With PBEsol, we obtain for a single Pt adatom on W(110) under 3% of biaxial tension (remark: not checked against measurements) a lowest hopping diffusion barrier of 0.602 eV.